DFT results

[vdW-DF2] Sr2Pd2GeSi (space group P4mm): reflectance at 589 nm = 51.86 %, refractive index at 589 nm = 1.592, extinction coefficient at 589 nm = 2.551, refractive index at 193 nm = 1.395, extinction coefficient at 193 nm = 1.478
[LDA] Rb2Ga2PbSn (space group P4mm) (remark: doubtful): reflectance at 589 nm = 39.52 %, extinction coefficient at 589 nm = 1.898